When Mg2HgZnSe4 (space group I-42m) is calculated with r²SCAN and r²SCAN+rVV10, the refractive index for light polarized perpendicular to the c axis is 2.465 and the refractive index for polarisation parallel to the c-axis is 2.375.
We ran DFT (r2SCAN) on MgIn2HfO6 (space group R3) and found that its refractive index for light polarized perpendicular to the c axis is 2.034 and its refractive index for polarisation parallel to the c-axis is 1.975.
We ran DFT (r2SCAN) on BaAu2SiSe4 (space group I222) and found that its n (E ∥ a) is 2.772, its refractive index for light polarized along the b axis is 2.583 and its refractive index for polarisation parallel to the c-axis is 2.476.
We ran DFT (r2SCAN) on magnesium germanium nitride (MgGeN2) (space group I-42d) and found that its refractive index for light polarized perpendicular to the c axis is 2.146 and its refractive index for polarisation parallel to the c-axis is 2.227.
We ran DFT (r2SCAN) on W2MoS6 (space group P-6m2) and found that its refractive index for light polarized perpendicular to the c axis is 3.647 and its refractive index for polarisation parallel to the c-axis is 2.210.
When MgGaAlSe4 (space group I-4) is calculated with r²SCAN and r²SCAN+rVV10, the refractive index for light polarized perpendicular to the c axis is 2.309 and the refractive index for polarisation parallel to the c-axis is 2.361.
We ran r²SCAN and r²SCAN+rVV10 on Sr2MgBiP (space group Cmc2_1) and found that its n (E ∥ a) is 2.972, its refractive index for light polarized along the b axis is 2.924 and its refractive index for polarisation parallel to the c-axis is 2.856.
We ran r²SCAN and r²SCAN+rVV10 on chalcopyrite MgSnSb2 and found that its refractive index for light polarized perpendicular to the c axis is 3.408 and its refractive index for polarisation parallel to the c-axis is 3.525.